ZrMoO4 [I41/amd], start: r²SCAN by spin-polarised G₀W₀@r2SCAN => G0W0 quasiparticle energy of the lowest unoccupied d level measured from EC (r2SCAN start) 0.00 eV
Ca11CdW2O12F12 [P1], (120) surface by r2SCAN+rVV10 => γ_surf 0.8 J/m2